DFT results

* amorphous In-Ga-Zn oxide (In:Ga:Zn = 10:1:1), In atom (bonded to 6 O; 3.86 Å from the defect) at an O vacancy (charge 0; the missing O was bonded to 3 In; nearest metals In at 1.5 Å, In at 1.9 Å, In at 2.6 Å, In at 3.0 Å and In at 3.5 Å): DFT-r2SCAN (remark: such values missed their lab check, which had only other elements; a learned potential made the glass) indium-115 quadrupolar coupling C_Q -147 MHz, η (EFG) 0.76
* H/IrSi(011), Si-terminated, axes b < a < c, 1.57 nm² surface supercell: rev-vdW-DF2 (remark: not checked against measurements; at best metastable in rev-vdW-DF2) integral formation energy per adsorbate at 20.3 nm⁻², referred to gaseous H$_{2}$ -0.20 eV, integral formation energy per adsorbate at 22.9 nm⁻², referred to gaseous H$_{2}$ -0.11 eV, integral formation energy per adsorbate at 23.5 nm⁻², referred to gaseous H$_{2}$ -0.07 eV
* low-density a-InGaZnO$_{4}$ (ρ = 5.24 g/cm³), In atom (bonded to 5 O and 1 H; to 6 O without the defect; 1.99 Å from the defect) at an O vacancy holding one H (charge -1; as H on metal; the missing O was bonded to 2 In and 2 Zn; nearest metals Zn at 2.1 Å, In at 2.2 Å, In at 2.3 Å, Zn at 2.3 Å and Ga at 3.4 Å): LAK on r2SCAN geometries (remark: such values missed their lab check, which had only other elements; a learned potential made the glass; it may ionize in a larger cell; metals trap two of the electrons, and in HSE06 such forms are almost never as stable as charge +1) indium-115 quadrupolar coupling C_Q -169 MHz
* body-centered cubic W, $\mathrm{Si_{W}}$–$\mathrm{Vac_{W}}$ pair, in the most stable geometry along its diffusion pathway: DFT-PBEsol (remark: this method missed its lab check) defect relaxation volume -8.3 Å3
* elementary step NHN* + * → NH* + N* on Ir(211): optB88-vdW//rev-vdW-DF2 (remark: the same calculation in rev-vdW-DF2 missed its lab check) activation barrier relative to the adsorbed reactant 0.68 eV
* HfCuGa (No. 194), geometry optimized at the r²SCAN level: r2SCAN + spin-orbit coupling + Boltzmann transport with a constant relaxation time (remark: the same calculation in r2SCAN missed its lab check on Hall coefficients for a constant mean free path; the lattice has imaginary phonons at 295 K in one or more functionals) ordinary Hall coefficient for B ∥ a and ω$_{cτ}$ ≪ 1 at 295 K (R$_{H}$ < 0 for electrons) 0.298 ×10⁻¹⁰ m³/C, ordinary weak-field Hall coefficient at 295 K with the field along the c axis (negative for electron-like carriers) 5.18 ×10⁻¹⁰ m³/C, direction-averaged ordinary low-field Hall coefficient R$_{H}$ at 295 K (negative for electrons) 1.93 ×10⁻¹⁰ m³/C
* the reaction SiH3I* → SiH2I* + H* on Si-terminated NiSi2(111): optB88-vdW//rev-vdW-DF2 (remark: the same calculation in rev-vdW-DF2 missed its lab check) activation barrier relative to the adsorbed reactant 0.53 eV, transition-state energy relative to the gas-phase reactant 0.07 eV
* an SnS-type monolayer of SnSe, at +2% strain along the zigzag axis with the other axis held, in a form with no polar shift, on the polar form's lattice: DFT (LDA) (remark: not checked against measurements; the polar form is unstable) total energy minus that of the polar form 0.11 meV per 4-atom cell